| compound | system | theory | Cu 3d AO contribution to the ionized MO (vertical ionization) [%] | O 2p AO contribution to the ionized MO (vertical ionization) [%] | Cu 4s AO contribution to the ionized MO (vertical ionization) [%] | C 2p AO contribution to the ionized MO (vertical ionization) [%] | r.m.s. radius of the orbital that loses an electron on vertical ionisation [Å] |
|---|---|---|---|---|---|---|---|
| gaseous Cu(acac)(thf) | name: (acetylacetonato)(tetrahydrofuran)copper | ωB97M-V//ωB97X-D3(BJ) | 59 | 28 | 5 | 4 | 1.6 |